Simulation summary

We ran DFT (PBEsol) on the band of the Si-H stretch of SiH bonded to three Si (4 modes per cell) beside the reacting site before the step GaCl3(g) → GaCl2* + Cl* (at two bonded surface atoms (bare Si and bare Si)) on (110)-oriented silicon with hydrogen surface termination outside the reaction site (1.3 nm² cell) and found that its harmonic wavenumber (intensity-weighted mean) is 2081 cm-1.